DFT results

| Crystal | Symmetry | System | Theory | Result |
|---|---|---|---|---|
| orthorhombic Rb2SiO3 (rubidium silicate) | Cmce | (010) surface | r²SCAN | γ_surf 0.19 J/m² |
| BaSr2As2S6 | Cc | no spin | optB86b-vdW | ΔEf -1.35 eV per atom |
| tetragonal Cr2 Mo1 O6 | P-421m | - | r2SCAN+U | crystallographic density Dx 5.34 g/cc; formation energy ΔEcp relative to the most competing phases 51 meV per atom; density of states at the Fermi energy 0.05 per eV per atom |
| monoclinic As8 Fe8 Na1 Sr3(001) slab | C2/m | slab: large | learned potential, on a structure that it relaxed and DFT didn't | MLIP adsorption energy of H (MLIP-relaxed structure, no DFT relaxation) -0.36 eV; CO adsorption energy from a machine learning potential (structure relaxed with that potential, not DFT) -0.56 eV; machine-learning force field (MLFF) ΔE_ads(H) − ΔE_ads(CO) after MLFF relaxation with no DFT refinement 0.19 eV |
| orthorhombic Be1 Cu8 Lu7 Pt16 | Imm2 | - | r²SCAN | bulk modulus 172 GPa |
| orthorhombic Cs1 Te2 Zr3 | Cmcm | - | rev-vdW-DF2 | atomic volume 28.6 Å³ per atom |
| rhombohedral Tl3AsSe3 (thallium arsenic selenide) | R3m | (11-20) surface | r2SCAN+rVV10 | γ_surf 0.38 J/m² |
| triclinic Cs1 H1 Mg2 O12 Rh1 Sb3 | P-1 | - | r²SCAN | ΔEf -1.81 eV per atom |
| monoclinic Rb1 S8 Tm5 | C2/m | - | r2SCAN+rVV10 | atomic volume 25.3 Å³ per atom |
| hexagonal Al3 In1 P4 | P63mc | - | evGW0 from r2SCAN | lowest direct quasiparticle bandgap at the evGW₀ level 2.68 eV |
| Nb2Re | I4/mmm | (110) surface | r²SCAN | γ_surf 2.85 J/m² |
| orthorhombic Cd1 O6 Pd1 Sn2 | Cmmm | - | r2SCAN+rVV10 | net spin moment 0.00 μB/atom |
| monoclinic Au1 Cu1 O4 Sr1 | C2/c | - | HSE | atomic volume 13.0 Å³ per atom |
| LiHg2InS4 | I-4 | - | G0W0 with spin-orbit coupling | calculated VBM–CBM gap 2.05 eV |
| Ti8B16H | P-6m2 | - | r²SCAN | crystallographic density Dx 4.49 g/cc; cohesive energy (E_coh) 6.56 eV per atom; density of states at the Fermi energy 0.176 per eV per atom |
| monoclinic Ag2 In2 S1 Te3 | C2 | - | a fit to the RPA's screening (on r2SCAN's bands) | reciprocal screening length 1.16 Å⁻¹ |